Simulation summary

At the RPBE level, the Si vacancy on the Si/W-terminated (110) surface of C11b WSi2 (bulk-terminated surface) (remark: the same calculation in r2SCAN missed its lab check on pure metals' adatoms; this ideal face wouldn't be stable in equilibrium) shows a barrier height for migration along the [-110] direction of 0.60 eV and a hopping barrier across [-110] of 0.60 eV. According to hybrid DFT (HSE06), nickel interstitial migration in sinoite (disilicon dinitride oxide) (path: the lowest for long-range travel along one line, charge +1) (remark: not checked against measurements) has a migration energy ΔEm of 0.14 eV. At the DFT (r2SCAN) level, migration of N interstitials along the (111) twin boundary in NiSi with the MnP structure (remark: not checked against measurements) shows a migration activation energy Ea,m parallel to [1-10] of 1.66 eV, an in-plane diffusion barrier normal to [1-10] of 1.66 eV, a lowest-direction migration energy relative to bulk of 0.77 eV and a migration barrier in the easiest direction minus the bulk's, plus the segregation energy of -0.33 eV. At the DFT (r2SCAN) level, boron-vacancy-assisted migration of boron-site zinc in c-boron nitride (path: the lowest for long-range travel, charge -4) (remark: the pair may not be bound; not checked against measurements) shows a migration energy ΔEm of 3.25 eV, a volume of migration, defined as +∂Em/∂p of 0.7 Å³, a strain derivative of the migration barrier for biaxial strain in the (001) plane (tensile positive), minimum over orientations of -145 meV/%, a strain derivative of the migration barrier for biaxial strain in the (001) plane (tensile positive), maximum over orientations of 149 meV/%, a lower limit over orientations of the slope of hopping barrier versus tensile strain, uniaxial loading along [110] of -100 meV/% and a highest change in migration barrier per unit tensile strain over all orientations, uniaxial stress along [110] of 80 meV/%. At the RPBE level, diffusion of the N vacancy along the Σ5 (001) twist grain boundary in rock-salt TiN (remark: not checked against measurements) shows a migration activation energy Ea,m parallel to [310] of 1.90 eV, a migration activation energy Ea,m parallel to [-130] of 1.90 eV, a lowest-direction migration energy relative to bulk of -1.42 eV and a migration barrier in the easiest direction minus the bulk's, plus the segregation energy of -2.37 eV. At the DFT (r2SCAN) level, Sb migration by the interstitial mechanism in NbN (P-6m2) (remark: not checked against measurements; a lower path may be missing) shows a migration barrier within the (001) plane of 4.04 eV, an upper bound on the migration barrier for three-dimensional diffusion of 4.22 eV, a solution energy at the highest saddle point, relative to bulk Sb of 17.66 eV and a diffusion barrier between interstitial sites, excluding paths that rest on a host atom's site of 2.35 eV. At the DFT (r2SCAN) level, rhenium diffusion via vacancies in cubic rhodium aluminide (#221) (substitutional on the Al site, paired with V_Al) (remark: not checked against measurements; activation energies built on it missed their lab check) shows a migration barrier in all three dimensions of 3.47 eV and a highest saddle-point energy for solute jumps, relative to the most stable solute–vacancy pair of 3.47 eV. According to PBEsol on r2SCAN geometries, gold diffusion via vacancies in tetragonal iridium oxide (#136) (substitutional on the Ir site, paired with V_Ir) (remark: not checked against measurements; a structure wasn't relaxed in its final electronic state; activation energies built on it missed their lab check) has a migration barrier within the (001) plane of 4.39 eV, an upper bound on the migration barrier for three-dimensional diffusion of 4.65 eV and a highest saddle-point energy for solute jumps, relative to the most stable solute–vacancy pair of 3.59 eV. According to optB86b-vdW on r2SCAN geometries, iron interstitial migration in cubic tungsten (#223) (remark: not checked against measurements; activation energies built on it missed their lab check) has a migration barrier in all three dimensions of 0.69 eV. According to PBEsol on r2SCAN geometries, tantalum interstitial migration in orthorhombic titanium disilicide (#63) (a < c < b) (remark: not checked against measurements) has a migration barrier within the (010) plane of 1.92 eV, a migration barrier in all three dimensions of 3.23 eV, a solution energy at the highest saddle point, relative to bulk Ta of 6.75 eV, an energy cost of the true interstitial over the most stable form, where it replaces a host atom on its site of 0.84 eV and a diffusion barrier between interstitial sites, excluding paths that rest on a host atom's site of 1.08 eV. At the RPBE on r2SCAN geometries level, indium interstitial migration in tetragonal dititanium nitride (#136) (remark: not checked against measurements; a lower, disordered structure isn't counted) shows an energy barrier for migration parallel to [001] of 0.27 eV, a migration barrier in all three dimensions of 1.87 eV and a solution energy at the highest saddle point, relative to bulk In of 6.94 eV. According to optB86b-vdW on r2SCAN geometries, iridium diffusion via vacancies in orthorhombic dimolybdenum carbide (#60) (on the Mo site, paired with a V_Mo, axes a < c < b) (remark: not checked against measurements; activation energies built on it missed their lab check) has an energy barrier for migration parallel to [001] of 2.70 eV, an upper bound on Em for in-plane migration in (010) of 2.78 eV, an upper bound on the migration barrier for three-dimensional diffusion of 2.78 eV and a highest saddle-point energy for solute jumps, relative to the most stable solute–vacancy pair of 2.34 eV. At the PBEsol on r2SCAN geometries level, rhodium diffusion via vacancies in tetragonal molybdenum disilicide (#139) (initial configuration Rh on Si site plus V(Si), ground-state pair has Rh shifted to the Mo site) (remark: not checked against measurements; an upper bound; activation energies built on it missed their lab check) shows a migration barrier within the (001) plane of 1.24 eV and an upper bound on the migration barrier for three-dimensional diffusion of 3.24 eV. According to DFT (r2SCAN), chromium interstitial migration in hexagonal niobium diboride (#191) (remark: not checked against measurements; the ideal crystal is unstable in this method) has a migration barrier within the (001) plane of 1.49 eV, a migration barrier in all three dimensions of 2.46 eV, a solution energy at the highest saddle point, relative to bulk Cr of 8.76 eV, an energy cost of the true interstitial over the most stable form, where it replaces a host atom on its site of 1.42 eV and a diffusion barrier between interstitial sites, excluding paths that rest on a host atom's site of 0.07 eV. According to RPBE, diffusion of the pair of substitutional O and a vacancy on N sites along the Σ13 (31-40) twin boundary in WC-type TaN (remark: not checked against measurements) has a migration activation energy Ea,m parallel to [0001] of 4.30 eV, a migration activation energy Ea,m parallel to [5-720] of 5.45 eV, a lowest-direction migration energy relative to bulk of 0.78 eV and a migration barrier in the easiest direction minus the bulk's, plus the segregation energy of -2.82 eV. At the DFT (r2SCAN) level, titanium diffusion via vacancies in cubic OsAl (#221) (initial configuration Ti on Os site plus V(Os), ground-state pair has Ti shifted to the Al site) (remark: not checked against measurements; an upper bound; activation energies built on it missed their lab check) shows a migration barrier in all three dimensions of 3.28 eV and a highest saddle-point energy for solute jumps, relative to the most stable solute–vacancy pair of 1.99 eV.